compound & space group & functional & vibrational free energy at 50 K [meV per atom] & vibrational free energy at 100 K [meV per atom] & vibrational free energy at 200 K [meV per atom] & vibrational free energy at 298 K [meV per atom] & vibrational free energy at 600 K [meV per atom] & vibrational free energy at 1000 K [meV per atom] \\
\hline
BaTb$_{2}$S$_{4}$ & #62 & r2SCAN+rVV10 & 31 & 27 & 8 & -22 & -156 & -394 \\
Cs$_{2}$PdF$_{6}$ & #225 & DFT-r2SCAN & 43 & 38 & 18 & -12 & -143 & -374 \\
FeSe2 & Pa-3 & DFT-r2SCAN & 41 & 39 & 27 & 4 & -105 & -309 \\
CuScTe$_{2}$ & #160 & r2SCAN+rVV10 & 24 & 18 & -6 & -41 & -194 & -456 \\
barium thioaluminate & #125 & r2SCAN+rVV10 & 46 & 43 & 28 & 4 & -110 & -319 \\
ScFeGe & #189 & DFT-r2SCAN & 35 & 32 & 17 & -9 & -132 & -353 \\
Ba$_{4}$Mn$_{3}$HfO$_{12}$ & #166 & r2SCAN+U & 61 & 59 & 48 & 30 & -64 & -244 \\
CuZnRhF6 & P42nm & DFT-r2SCAN & 47 & 44 & 31 & 9 & -100 & -301 \\
Gd$_{3}$MnGaS$_{7}$ & #173 & DFT-r2SCAN & 35 & 32 & 14 & -14 & -141 & -369 \\
NaInSe2 & R-3m & DFT-r2SCAN & 23 & 17 & -7 & -42 & -196 & -459 \\
Ba2FeScO5 & P21/m & r2SCAN+U & 53 & 50 & 37 & 15 & -90 & -287 \\
cesium hydroxide & #62 & DFT-r2SCAN & 119 & 113 & 93 & 64 & -57 & -268 \\
MgAl10O16 & R3m & DFT-r2SCAN & 92 & 91 & 88 & 79 & 22 & -106 \\
Cu2HgSiTe2S2 & C2 & DFT-r2SCAN & 30 & 25 & 2 & -32 & -178 & -430 \\
Ag2MnSnSe4 & Pmn21 & r2SCAN+rVV10 & 22 & 14 & -15 & -55 & -221 & -501 \\
K$_{2}$CoSe$_{2}$ & #72 & r2SCAN+rVV10 & 23 & 17 & -8 & -45 & -201 & -467 \\
Co$_{3}$Al$_{3}$Si$_{4}$ & #229 & DFT-r2SCAN & 50 & 49 & 40 & 21 & -75 & -260 \\
marinite Li$_{2}$Co(SO$_{4}$)$_{2}$ & - & r2SCAN+U & 93 & 92 & 84 & 71 & -2 & -149 \\
Rb$_{6}$OBr$_{4}$ & #167 & r2SCAN+rVV10 & 15 & 6 & -28 & -74 & -259 & -564 \\
Ba$_{3}$Sb$_{2}$O & #55 & r2SCAN+rVV10 & 20 & 13 & -16 & -56 & -224 & -506 \\
FrNiCoF$_{6}$ & #74 & r2SCAN+U & 46 & 42 & 25 & 0.0 & -118 & -332 \\
LuCuO$_{2}$ & #166 & DFT-r2SCAN & 55 & 51 & 37 & 14 & -94 & -294 \\
Sc$_{2}$CoSi$_{2}$ & #12 & DFT-r2SCAN & 46 & 44 & 34 & 13 & -89 & -284 \\
rhombohedral Sr6BiAl(BO3)6 & #148 & DFT-r2SCAN & 88 & 86 & 76 & 60 & -22 & -182 \\
SrMgCo(PO$_{4}$)$_{2}$ & #2 & r2SCAN+U & 85 & 84 & 76 & 61 & -16 & -171 \\
monoclinic ferric arsenate & - & r2SCAN+U & 75 & 74 & 65 & 50 & -33 & -196 \\
FeB-type manganese monoboride & #62 & DFT-r2SCAN & 81 & 81 & 76 & 65 & 0.0 & -141 \\
Fe2WO6 & Pbcn & r2SCAN+U & 70 & 69 & 61 & 47 & -33 & -194 \\
LaCu$_{2}$ & #191 & DFT-r2SCAN & 20 & 14 & -13 & -52 & -215 & -491 \\
Gd$_{3}$Sb$_{5}$O$_{12}$ & #217 & DFT-r2SCAN & 56 & 53 & 40 & 19 & -83 & -276 \\
Ca$_{5}$Ge$_{2}$P$_{6}$ & #55 & DFT-r2SCAN & 38 & 35 & 21 & -4 & -122 & -338 \\
PbIF & P4/nmm & r2SCAN+rVV10 & 19 & 11 & -20 & -62 & -236 & -526 \\